Calculated properties

With a fit to the RPA's screening (on r2SCAN's bands), we obtain for BP (space group P63mc) an inverse screening length μ of 1.41 Å⁻¹.
Calculations on K2HgSnTe4 (space group I-4) with a fit to the RPA's screening (on r2SCAN's bands) yield an inverse screening length μ of 1.06 Å⁻¹.
Calculations on InGa2Al2Sb5 (space group C2) with a fit to the RPA's screening (on r2SCAN's bands) yield an inverse screening length μ of 1.13 Å⁻¹.
With a fit to the RPA's screening (on r2SCAN's bands), we obtain for ordered BeSe₀.₅S₀.₅ (space group P4̄m2) an inverse screening length μ of 1.30 Å⁻¹.
With a fit to the RPA's screening (on r2SCAN's bands), we obtain for BaNaBr₃ (space group Pnma) an inverse screening length μ of 1.19 Å⁻¹.
With a fit to the RPA's screening (on r2SCAN's bands), we obtain for Zr3SeS5 (space group P31m) an inverse screening length μ of 1.27 Å⁻¹.
With a fit to the RPA's screening (on r2SCAN's bands), we obtain for hexagonal MoTe₂ an inverse screening length μ of 1.30 Å⁻¹.
Calculations on AlInCuNaTe₄ (space group I4̄) with a fit to the RPA's screening (on r2SCAN's bands) yield an inverse screening length μ of 1.11 Å⁻¹.